Calculations on a Cd_Ga center in GaAs (charge -1) with r2SCAN meta-GGA (remark: such values missed their lab check, which had only other elements; one k-point can split like atoms by about 0.3 eV) yield an initial-state contribution to the Ga 2p XPS binding-energy shift from the pristine crystal, averaged over 11 atoms 4.0 Å from the defect centre of -0.30 eV.

With r2SCAN molecular dynamics, we obtain for the recoil ejection of Br from the surface of hydroxylated α-Al2O3(0001), with 15.3 bridging OH per nm², then modified (OH replaced by Br: 0.7 per nm²) (kick along the outward normal to the Br atom, which has 1 Br-Al bond to the surface and is outermost, 1.37 nm² cell at 0 K, one trajectory after a recoil of 5.596 eV) a potential energy change ΔV at 14.8 fs along the trajectory of 0.16 eV, a potential energy change ΔV at 28.3 fs along the trajectory of 0.43 eV, a potential energy change ΔV at 43.3 fs along the trajectory of 0.84 eV, a potential energy change ΔV at 58.3 fs along the trajectory of 1.31 eV and a potential energy change ΔV at 74.8 fs along the trajectory of 1.76 eV.

Calculations on the reaction Ir(EtCp)(chd)* → Ir(cyclo[CH2CHCHCHCHCH])(EtCp)* + H* on Ir(111) precovered with 3.7 NH per nm² (1.61 nm² cell, chd: 1,3-cyclohexadiene) with rev-vdW-DF2 (remark: this method missed its lab check on clean surfaces' barriers; the layer has a lower arrangement that the search missed; the search may have missed a lower arrangement of the layer) yield a transition-state energy relative to the adsorbed reactant of 0.98 eV.

With ωB97M-V/SMD//B3LYP-D4, we obtain for HF2⁻-mediated Si–N bond breaking in the SiF3-NHSiH3 cluster model of silicon nitride in water (6 further explicit waters, etchant at 1 mol/L, associative path) (remark: this method missed its lab check; the change with temperature is unreliable; rough, as its top isn't a saddle; ωB97M-V's Si-N barriers are far below those from measured etch rates) a Δ‡G at 80 °C (greatest increase from the reactants or any preceding local minimum) of 41.4 kJ mol⁻¹ and a decadic logarithm of the Eyring–Polanyi rate per bond in s⁻¹ at 80 °C with etchant at 1 mol dm⁻³ of 6.7.

Calculations on an O atom (bonded to 4 Zn; 2.80 Å from the defect) at an O vacancy holding one H (charge +1; as H on metal; the missing O was bonded to 1 In and 3 Zn; nearest metals Zn at 1.7 Å, Zn at 2.2 Å, In at 2.2 Å, Zn at 2.5 Å and Zn at 3.2 Å) in a-InZnO (In:Zn = 1:3) with r2SCAN meta-GGA (remark: such values missed their lab check; a learned potential made the glass) yield a C_Q (e²qQ/h) of ¹⁷O of -3.01 MHz and a quadrupole asymmetry parameter η of 0.70.

With optB86b-vdW on r2SCAN geometries, we obtain for a Sb_Al center in IrAl (Pm-3m) (remark: not checked against measurements; may not be converged with the cell's size) a Sb impurity formation energy, referenced to bulk Sb and bulk Al of 4.60 eV.

With HISS, we obtain for the O-site F dopant in amorphous InGaZnO (In/Ga/Zn = 2/1/1) (at an O site originally bonded to Ga at 1.86 Å, Ga at 1.88 Å, Zn at 2.10 Å, In at 2.14 Å, Fermi level at the conduction band minimum, against ½F2 and ½O2) (remark: a learned potential made the glass; not checked against measurements; one site in one model; includes a lasting rearrangement of the glass) an E_f (q = +1) of 0.16 eV.

Calculations on the band of the in-plane vibration of H bonded to three Mo (the highest in wavenumber of 3 such; one mode per cell) at the reacting site before the step SiH2* → SiH* + H* (earlier: SiH4 dissociates at its bond to H, then the fragment gives H to the face) on Mo(110) with no preadsorbed species (1.1 nm² cell) with r2SCAN+rVV10 (remark: such values missed their lab check in r2SCAN+rVV10) yield a vibrational frequency in the harmonic approximation of 919 1/cm and a harmonic frequency ω of the deuterated analog (D for H) of 652 1/cm.

Calculations on an In atom (bonded to 5 O; to 6 O without the defect; 2.54 Å from the defect) at an O vacancy (charge +2; the missing O was bonded to 2 In and 1 Zn; nearest metals Zn at 2.3 Å, In at 2.5 Å, In at 2.9 Å, Zn at 3.2 Å and In at 3.2 Å) in a-InZnO (In:Zn = 5:1) with HSE06 on r2SCAN geometries (remark: such values missed their lab check, which had only other elements; a learned potential made the glass; the sign means little, as η is near 1) yield a QCC C_Q for In-115 of -246 MHz.

Calculations on the band of the symmetric Si-N stretch of NH bonded to two Si (mixed with the skeletal bend at Si bonded to C, N and two O; antisymmetric Si-O stretch of O bonded to C and Si; the higher in wavenumber of 2 such; one mode per cell) at the reacting site after the step N-H* + Si(nPr)(OMe)3 → N-Si(nPr)(OMe)2* + MeOH on (0001) surface of β-Si3N4 bearing 6.0 NH2 and 6.0 NH per square nanometer (1.5 nm² cell) with rev-vdW-DF2 (remark: not checked against measurements; the product may have lower forms) yield an IR intensity per cell with the field normal to the surface of 2.4 km/mol.

With HSE06 hybrid DFT, we obtain for a Gd_Al center in Al7BN8 (Cm) (an ordered alloy, on the 4b site with 4 N neighbours at a mean 1.90 Å) (remark: the carriers may be the host's own; the host's gap may be too narrow; 4f levels left out) a (2+/0) thermodynamic transition level above the valence band edge of 0.80 eV, a (2+/0) thermodynamic transition level below the conduction band edge of 4.25 eV, a (0/1-) thermodynamic transition level above the valence band edge of 4.24 eV and a (0/1-) thermodynamic transition level below the conduction band edge of 0.81 eV.

With PBEsol on rescaled r2SCAN geometries, we obtain for C at a vacancy trap on the Si sublattice of RhSi (Pnma) (C next to 5 Rh, including the vacancy's formation, C taken from diamond, removed Si referred to the pure element) (remark: not checked against measurements) a heat of solution without zero-point correction of 4.29 eV.

Calculations on a Pb_Cd center in hawleyite (CdS) with r2SCAN with HSE06 band edges (remark: a further charge may be stable) yield a highest stable charge q of 2 e and a lowest charge state that is stable of 0.00 e.

Calculations on the Si(NH2)3-NH2 + H3O⁺ acid hydrolysis reaction in water (Si–N cleavage, silicon nitride cluster model) (no further explicit waters, etchant at 1 mol/L, an alternative to the lowest path found, associative path) with DLPNO-CCSD(T)/CBS//B3LYP-D4 plus ωB97M-V/SMD solvation (remark: this method missed its lab check; with so few waters the barrier may be far off; ωB97M-V's Si-N barriers are far below those from measured etch rates) yield a Δ‡G at 25 °C (greatest increase from the reactants or any preceding local minimum) of 67.0 kJ mol⁻¹.

With HISS, we obtain for Mg on Ti's site in tetragonal SrTiO3 (I4/mcm) (net spin 0 μB at charge 0 and 1 μB at charge -1, in a metastable form at charge -1) (remark: one charge is never the lowest (negative U); depends on the cell's size; may include a distortion of the host itself; from an extrapolated curve; such values missed their lab check) a structural relaxation energy of the q = 0 state from the atomic positions of the q = -1 state of 4.06 eV and a structural relaxation energy of the q = -1 state from the atomic positions of the q = 0 state of 4.77 eV.

With LC-ωPBE-D3(BJ)/SMD//B3LYP-D4, we obtain for wet-etch cleavage of the Si-C bond of SiF3-CH2OH by HF in water (cluster stand-in for an as-deposited or plasma-exposed low-k film) (3 further explicit waters, etchant at 1 mol/L, associative path) (remark: this method missed its lab check; the change with temperature is unreliable) a decadic logarithm of the Eyring–Polanyi rate per bond in s⁻¹ at 80 °C with etchant at 1 mol dm⁻³ of -6.6.